compound; symmetry; system; method; remark; result
O-enriched TiN(001)/monoclinic HfO2(010)/TiN(001) heterostructure (O excess of 3.7 nm⁻²); -; "Hf atom (bonded to 6 O at 1.98 to 2.29 Å; bonded to the added O; 3.0 Å into the monoclinic HfO2(010) from the electrode's outer plane) at interstitial O (2.0 Å into the monoclinic HfO2(010) from the electrode's outer plane) in a stack"; LAK ΔSCF on r2SCAN geometries; "atoms' shifts narrowly missed their lab check; one small model of the interface; includes a wider rearrangement of the stack; a final state screened by an electron from the metal, up to 1 eV under the poorly screened one; the frozen core made Hf's shifts 21% too large in test molecules"; Hf 4f core-level shift relative to the same atom in the defect-free structure -0.55 eV
monoclinic HfO2; P21/c; Li on Hf's site, charge -1, atom: Hf with 6 O at 2.04 to 2.20 Å, 3.7 Å from the defect; HSE06 ΔSCF on r2SCAN geometries; "such values missed their lab check, which had only other elements; the frozen core may make Hf's shifts 10 to 20% too large"; Hf 4f core-level binding energy shift from the defect-free crystal -0.06 eV
amorphous HfO2 film on amorphous Al2O3; -; "Hf atom (bonded to 5 O at 1.94 to 2.13 Å; 4.3 Å into the amorphous HfO2 from the interface) in a stack"; r2SCAN ΔSCF on HSE06 geometries; "atoms' shifts narrowly missed their lab check; one small model of the interface; the frozen core made Hf's shifts 21% too large in test molecules"; ΔEB(Hf 4f) referenced to the average line position inside the a-HfO2 layer -0.01 eV
monoclinic HfO2(001)/amorphous SiO2 stack; -; "Hf atom (bonded to 5 O at 2.04 to 2.17 Å and 1 Si at 2.79 Å; 2.1 Å from the defect's centre; 1.2 Å into the monoclinic HfO2 from the interface) at an O vacancy (charge 0; 0.5 Å into the monoclinic HfO2 from the interface) in a stack"; r2SCAN ΔSCF on HSE06 geometries; "atoms' shifts narrowly missed their lab check; one small model of the interface; the frozen core made Hf's shifts 21% too large in test molecules"; Hf 4f core-level shift relative to the same atom in the defect-free structure -0.44 eV
HfO2/SiO2 on Si(001) (model 2); -; "Hf atom (bonded to 7 O at 2.00 to 2.41 Å; 0.5 Å into the amorphous SiO2 from the SiO2/HfO2 interface nearest the channel's upper face) in a stack"; r2SCAN ΔSCF on HSE06 geometries; "atoms' shifts narrowly missed their lab check; one small model of the interface; a final state kept from drawing electrons into an empty level; the frozen core made Hf's shifts 21% too large in test molecules; includes this model's interface dipole"; ΔEB(Hf 4f) referenced to the average line position inside the a-HfO2 layer 1.06 eV
amorphous HfO2 film on amorphous InGa3Zn2O8; -; "Hf atom (bonded to 5 O at 1.97 to 2.18 Å; 4.4 Å into the amorphous HfO2 from the interface) in a stack"; HSE06 ΔSCF; "atoms' shifts narrowly missed their lab check; one small model of the interface; the frozen core made Hf's shifts 21% too large in test molecules"; ΔEB(Hf 4f) referenced to the average line position inside the a-HfO2 layer -0.12 eV
a-HfO2/1L-MoS2 heterostructure; -; "Hf atom (bonded to 5 O at 1.93 to 2.42 Å and 1 S at 2.92 Å; 1.4 Å into the amorphous HfO2 from the interface) in a stack"; r2SCAN ΔSCF on HSE06+D3(BJ) geometries; "atoms' shifts narrowly missed their lab check; one small model of the interface; the frozen core made Hf's shifts 21% too large in test molecules"; ΔEB(Hf 4f) referenced to the average line position inside the a-HfO2 layer -0.17 eV
interface model of orthorhombic Hf0.5Zr0.5O2(100) on a-SiO2; -; "Hf atom (bonded to 7 O at 1.93 to 2.26 Å; 2.7 Å from the defect's centre; 1.3 Å into the orthorhombic Hf0.5Zr0.5O2 from the interface) at interstitial H (charge +1; 4.0 Å into the orthorhombic Hf0.5Zr0.5O2 from the interface) in a stack"; HSE06 ΔSCF; "atoms' shifts narrowly missed their lab check; one small model of the interface; the alloy is an ordered stand-in; the frozen core made Hf's shifts 21% too large in test molecules"; core-level Hf 4f binding-energy shift (relative to the mean line inside the orthorhombic Hf0.5Zr0.5O2 without the defect) 0.21 eV